Calculated properties

crystal & space group & case & functional & remark & result \\
\hline
Bi_6 on Si(111):CH₃, one CH₃ per outermost Si atom & - & lowest form found, unreacted with the surface & r²SCAN+rVV10 & this method missed its lab check & E_b = [n E_adatom/slab − E_cluster/slab − (n − 1) E_slab]/n 1.88 eV; adatom detachment energy (one atom, final state an isolated adatom) 2.33 eV; E_b = (E_slab + n E_atom − E_cluster/slab)/n 2.04 eV; energy cost of dividing into two surface-bound clusters with 4 and 2 atoms 1.42 eV; energy cost of dividing into two surface-bound clusters with 3 and 3 atoms 2.61 eV \\
gaseous Fe(C6H6)(C4H6) & - & name: (benzene)(butadiene)iron & G0W0@ωB97X-D3(BJ)//ωB97X-D3(BJ) & not checked against measurements & BE of occupied level 19 (levels counted from the highest, degeneracies grouped) 20.1 eV; BE of occupied level 20 (levels counted from the highest, degeneracies grouped) 21.9 eV; BE of occupied level 21 (levels counted from the highest, degeneracies grouped) 24.1 eV; BE of occupied level 22 (levels counted from the highest, degeneracies grouped) 24.9 eV; BE of occupied level 23 (levels counted from the highest, degeneracies grouped) 27.1 eV \\
hydroxylated α-Al₂O₃(0001) (15.3 bridging OH/nm²) & - & band of the antisymmetric C-H stretch of CH3 bonded to N (the higher in wavenumber of 2 such; 2 modes per cell) at the reacting site before the step O-H* + O-SiMe2(NMe2)* → (O)2SiMe2* + HNMe2 (earlier: SiMe2(NMe2)2 binds at O-H and loses NMe2 as HNMe2), 1.4 nm² cell & rev-vdW-DF2 & not checked against measurements & surface-normal component of the infrared intensity per cell 6.5 km/mol \\
wurtzite ZnO containing 8.33 at.% beryllium relative to total cations & - & (0001) film at -1% biaxial strain, one quasi-random Zn44Be4O48 cell, lowest unconstrained path found for polarization reversal in 48 formula units & DFT-PBEsol & not checked against measurements & ferroelectric switching energy barrier 59.7 meV per formula unit \\
SiH₃Cl on Si-terminated C54 TiSi₂(111) with preadsorbed C₆H₆ (1.7 nm⁻²) & - & 1.82 nm² cell & r²SCAN+rVV10//rev-vdW-DF2 & the same calculation in rev-vdW-DF2 missed its lab check on clean surfaces; a pose with a barely broken bond is lower; an adsorbed state may be short-lived & surface binding energy of the adsorbate, E_b (negative if bound) -0.55 eV \\
4H-SiC & P6₃mc, No. 186 & Ti_{Si}–P_{C}, on the quasi-cubic site of C and the quasi-cubic site of Si, net spin 0 μB at charge +1 and 1 μB at charge 0 & DD-r²SCAN & such values missed their lab check & ΔE_rel at q = +1, initial geometry q = 0 0.38 eV; S_HR in charge state +1, from the geometry of charge state 0 5.6; accepting-mode phonon energy ħΩ for charge state +1, along the +1/0 configuration coordinate 60 meV; ΔE_rel at q = 0, initial geometry q = +1 0.38 eV; S_HR in charge state 0, from the geometry of charge state +1 5.7; accepting-mode phonon energy ħΩ for charge state 0, along the +1/0 configuration coordinate 59 meV \\
aqueous cleavage of the Si-N bond of Si(OSi(OH)3)(OH)2-NHSiH3 (a cluster model of nitride with silica on it) by two HF & - & 3 further explicit waters, etchant at 1 mol/L, its parts already together, associative path & LC-ωPBE-D3(BJ)/SMD//B3LYP-D4 & this method missed its lab check & G(reactant complex) − G(separated reactants) at 25 °C 21.7 kJ mol⁻¹; ΔG‡(TS1) vs. separated reactants (Si–F formation + H transfer, 25 °C) 35.0 kJ mol⁻¹; relative Gibbs energy of the intermediate adduct (25 °C, separated reactants taken as zero) -11.4 kJ mol⁻¹; ΔG(isolated reactants → transition state 2) for cleavage of the Si–N bond at 25 °C -0.7 kJ mol⁻¹; Gibbs free energy of the product complex relative to the separated reactants at 25 °C -47.2 kJ mol⁻¹ \\
pristine Pd(111) & - & surface Pd atom (bonded to 9 Pd, and to 2 Si of the adsorbate; 0.1 Å above the adsorbate-free surface's top heavy atom) beside reacted Si2H6 (split into 2 × SiH (on Pd) and 4 × H (on Pd)), coverage 0.95 per nm² & RPBE ΔSCF on r²SCAN+rVV10 geometries & its lab check passed, but had no case like this; other products may be lower & BE(Pd 3d5/2) relative to the Fermi edge with single-line experimental calibration 336.43 eV; Pd 3d5/2 binding energy shift relative to the substrate peak 1.34 eV \\
cubic RuSi & Pm-3m, No. 221 & in uniaxial strain normal to (100), lateral lattice held & DFT-r2SCAN & run without spin, though a magnetic state lies lower at the highest stress; past the first instability in r2SCAN & volumetric strain at a tensile strain of 12% 12.0 %; volumetric strain at a tensile strain of 15% 15.0 %; volumetric strain at a tensile strain of 18% 18.0 %; volumetric strain at a tensile strain of 21% 21.0 %; volumetric strain at a tensile strain of 24% 24.0 %; volumetric strain at a tensile strain of 27% 27.0 % \\
α-cristobalite SiO₂(101) with a single-silanol density of 4.9 nm⁻² & - & band of the torsion of OH bonded to Sn (one mode per cell) at the reacting site before the step Sn-O-H* + HfCl4 → Sn-O-HfCl3* + HCl (earlier: SnCl4 binds at O-H and loses Cl as HCl, then H2O replaces the grafted group's Cl with OH, releasing HCl (three times)), 1.6 nm² cell & r²SCAN+rVV10 & less sure, as it couples to atoms that were held & weight of the assigned motion in the band 74 % \\
indium zinc oxide (amorphous, 1 In per 5 Zn) & - & O atom (bonded to 1 In and 3 Zn; 3.58 Å from the defect) at two interstitial H from a split H2 (charge 0; as one H on metal and a hydroxyl; the metals nearest to either H are Zn at 1.7 Å, Zn at 1.7 Å, Zn at 2.3 Å, Zn at 2.4 Å and Zn at 2.6 Å) & DFT-r2SCAN & such values missed their lab check; a learned potential made the glass & ¹⁷O QCC (C_Q) -2.54 MHz; η_Q 0.33 \\
entrance-channel complex of the gas-phase Ti(CH₃)Cl₃ + SiCl₃ → Ti(CH₃)Cl₂ + SiCl₄ abstraction & - & doublet & ωB97X-D3(BJ) & - & Ti–Cl separation for the bond that undergoes scission in the reaction 2.18 Å; Mayer bond order for the titanium–chlorine bond that undergoes cleavage in the reaction 1.14; Si–Cl separation for the bond created by the reaction 3.46 Å; bond order (Mayer) of the Si–Cl bond formed on going from reactants to products 0.00 \\
indium gallium oxide (amorphous, 1 In per 5 Ga) & - & Ga atom (bonded to 4 O; 3.68 Å from the defect) at an O vacancy (charge +2; the missing O was bonded to 1 In and 2 Ga; nearest metals Ga at 2.4 Å, Ga at 2.6 Å, In at 2.6 Å, In at 3.0 Å and Ga at 3.1 Å) & LAK on r²SCAN geometries & such values missed their lab check; a learned potential made the glass; includes a lasting rearrangement of the glass; the sign means little, as η is near 1 & NQCC C_Q for Ga-71 -28.0 MHz \\
splitting of surface-bound Al(CH₃)₂Cl into surface-bound Al(CH₃)₂ and Cl on the Al/Sc-terminated (111) face of Al₃Sc already carrying 8.6 CH₃ adsorbates per square nanometer & - & 1.16 nm² cell & harmonic transition-state theory on rev-vdW-DF2 & this method missed its lab check on clean surfaces' barriers; may be too fast, as any rise to the separated fragments isn't counted & 200 °C forward rate constant, log10(k/s⁻¹) -2.6; 300 °C forward rate constant, log10(k/s⁻¹) -0.1; 400 °C forward rate constant, log10(k/s⁻¹) 1.7; log10(s_r) at 300 °C, with s_r the reactive sticking coefficient without blocking by the layer -12.2 \\
initially bare rutile GeO2(110), after replacing 1.9 O per nm² by 2 Br each & - & 1.07 nm² cell & r²SCAN+rVV10 & sensitive to the slab's thickness & mean net atomic charge (Bader) of added Br with 1 Ge neighbours -0.45 e; average Br–Ge bond length of added Br bonded to 1 Ge 2.331 Å \\
amorphous In-Ga-Zn oxide (In:Ga:Zn = 3:2:1) & - & O atom (neighbours In at 2.09 Å (which has 5 O), In at 2.10 Å (5 O), In at 2.14 Å (6 O); 2.57 Å from the defect) at interstitial H (charge -1; as H on metal; nearest metals In at 1.8 Å, In at 2.2 Å, Ga at 3.0 Å, Zn at 3.6 Å and In at 3.7 Å) & HSE06 on r²SCAN geometries & such values missed their lab check; a learned potential made the glass; usually not the lowest form at this charge; includes a lasting rearrangement of the glass; the sign means little, as η is near 1 & ¹⁷O QCC (C_Q) -4.44 MHz; η_Q 0.99 \\